Computed values

[r²SCAN+U] tetragonal LiTiVO4 in #78: bulk modulus = 130 GPa